Computed values

La$_{2}$Cu$_{9}$Zn$_{8}$ (#166) / r2SCAN / ΔH$_{f}$: -0.2 eV atom⁻¹